With ωB97M-V//ωB97X-D3(BJ), we obtain for the electron-attachment-induced fragmentation of vapor-phase GaHCl into GaCl⁻ and neutral H (remark: not checked against measurements) a thermochemical threshold Eth(0 K) of 0.76 eV.
With PBE0-D3(BJ)//ωB97X-D3(BJ), we obtain for the ionizing collision of an electron with a free SnF4(C2H4) molecule producing SnF3(C2H4) + F⁺ + 2e (remark: not checked against measurements) a thermochemical threshold Eth(0 K) of 21.70 eV.
With B2GP-PLYP-D3(BJ)//ωB97X-D3(BJ), we obtain for the gas-phase dissociative ionization e⁻ + GaH3(OMe2) → GaH3 + Me2O⁺ + 2 e⁻ (remark: not checked against measurements) a thermochemical threshold Eth(0 K) of 10.50 eV.
With B2GP-PLYP-D3(BJ)//ωB97X-D3(BJ), we obtain for the gas-phase dissociative ionization e⁻ + GaH2(NMe3) → GaH2⁺ + NMe3 + 2 e⁻ (remark: not checked against measurements) a thermochemical threshold Eth(0 K) of 7.93 eV.
Calculations on the gas-phase dissociative electron attachment e⁻ + GeH2(NH2) → GeH(NH2)⁻ + H with r²SCAN-D4//ωB97X-D3(BJ) (remark: not checked against measurements) yield a thermochemical threshold Eth(0 K) of 1.54 eV.
With ωB97M-V//ωB97X-D3(BJ), we obtain for the gas-phase ion-pair dissociation e⁻ + AlCl2(OH2) → AlCl(OH2)⁺ + Cl⁻ + e⁻ (remark: not checked against measurements) a thermochemical threshold Eth(0 K) of 7.45 eV.
Calculations on the gas-phase dissociative electron attachment e⁻ + Al(NCO)2 → Al(NCO) + NCO⁻ with PBE0-D3(BJ)//ωB97X-D3(BJ) (remark: not checked against measurements) yield a thermochemical threshold Eth(0 K) of -0.09 eV.
Calculations on the gas-phase ion-pair formation e⁻ + 4-FC6H4NH2 → C6H4F⁺ (SMILES Fc1cc[c]cc1) + NH2⁻ + e⁻ (parent molecule: 4-fluoroaniline) with CCSD(T)//ωB97X-D3(BJ) (remark: not checked against measurements) yield a thermochemical threshold Eth(0 K) of 12.27 eV.
Calculations on the gas-phase dissociative ionization e⁻ + Zr(NH2) → Zr + NH2⁺ + 2 e⁻ with ωB97M-V//ωB97X-D3(BJ) (remark: not checked against measurements; a ground state's spin is unsure; an atom's spin-orbit lowering may be too small) yield a thermochemical threshold Eth(0 K) of 15.07 eV.
Calculations on the gas-phase ion-pair formation e⁻ + IrCp(NCMe) → IrCp⁻ + MeCN⁺ + e⁻ (NCMe: acetonitrile) with B2GP-PLYP-D3(BJ)//ωB97X-D3(BJ) (remark: not checked against measurements) yield a thermochemical threshold Eth(0 K) of 12.83 eV.
Calculations on the gas-phase dissociative electron attachment e⁻ + Si(tBu)F3 → Si(tBu)F2⁻ + F with B2GP-PLYP-D3(BJ)//ωB97X-D3(BJ) (remark: not checked against measurements) yield a thermochemical threshold Eth(0 K) of 5.30 eV.
Calculations on the reaction In(NH3)(g) + e⁻ → In⁻(g) + NH3⁺(g) + e⁻ with CCSD(T)//ωB97X-D3(BJ) (remark: not checked against measurements; an atom's spin-orbit lowering may be too small) yield a thermochemical threshold Eth(0 K) of 10.07 eV.
Calculations on the gas-phase dissociative ionization e⁻ + CoO(OH)2 → CoO(OH)⁺ + OH + 2 e⁻ with CCSD(T)//ωB97X-D3(BJ) (remark: not checked against measurements; some of this molecule's thresholds have a large triples correction; a ground state's spin is unsure) yield a thermochemical threshold Eth(0 K) of 13.10 eV.
With r²SCAN-D4//ωB97X-D3(BJ), we obtain for the gas-phase ion-pair formation e⁻ + NiCl2(NMe3) → NiCl2⁻ + NMe3⁺ + e⁻ (remark: not checked against measurements) a thermochemical threshold Eth(0 K) of 6.19 eV.
Calculations on the dissociative attachment process e + RuBr2(CO)4 → Br⁻ + RuBr(CO)4 in the gas phase with ωB97M-V//ωB97X-D3(BJ) (remark: not checked against measurements) yield a thermochemical threshold Eth(0 K) of -0.57 eV.
Calculations on the gas-phase dissociative electron attachment e⁻ + SiMeF2 → SiMeF + F⁻ with CCSD(T)//ωB97X-D3(BJ) (remark: not checked against measurements) yield a thermochemical threshold Eth(0 K) of 1.83 eV.
Calculations on the dissociative attachment process e + CHFCl → H⁻ + CFCl in the gas phase with B2GP-PLYP-D3(BJ)//ωB97X-D3(BJ) (remark: not checked against measurements) yield a thermochemical threshold Eth(0 K) of 2.77 eV.
With r²SCAN-D4//ωB97X-D3(BJ), we obtain for the ionizing collision of an electron with a free ScBr2(NH2) molecule producing ScBr(NH2) + Br⁺ + 2e (remark: not checked against measurements) a thermochemical threshold Eth(0 K) of 16.61 eV.
With CCSD(T)//ωB97X-D3(BJ), we obtain for the gas-phase dissociative ionization e⁻ + ZnMe(NHMe) → ZnMe⁺ + NHMe + 2 e⁻ (remark: not checked against measurements) a thermochemical threshold Eth(0 K) of 10.66 eV.
With PBE0-D3(BJ)//ωB97X-D3(BJ), we obtain for the gas-phase dissociative electron attachment e⁻ + InH(NMe2) → In(NMe2)⁻ + H (remark: not checked against measurements) a thermochemical threshold Eth(0 K) of 0.82 eV.
With CCSD(T)//ωB97X-D3(BJ), we obtain for the gas-phase electron-impact dissociative ionization Bi(NH2) + e⁻ → Bi⁺ + NH2 + 2e⁻ (remark: not checked against measurements; an atom's spin-orbit lowering may be too small) a thermochemical threshold Eth(0 K) of 9.23 eV.
Calculations on the gas-phase dissociative electron attachment e⁻ + Sn(SMe)4 → Sn(SMe)3 + SMe⁻ with r²SCAN-D4//ωB97X-D3(BJ) (remark: not checked against measurements) yield a thermochemical threshold Eth(0 K) of 0.90 eV.
Calculations on the ionizing collision of an electron with a free InF(OH)2 molecule producing In(OH)2 + F⁺ + 2e with r²SCAN-D4//ωB97X-D3(BJ) (remark: not checked against measurements) yield a thermochemical threshold Eth(0 K) of 22.01 eV.
Calculations on the gas-phase dipolar dissociation e⁻ + ScCl3(NH3) → ScCl3⁻ + NH3⁺ + e⁻ with CCSD(T)//ωB97X-D3(BJ) (remark: not checked against measurements) yield a thermochemical threshold Eth(0 K) of 10.04 eV.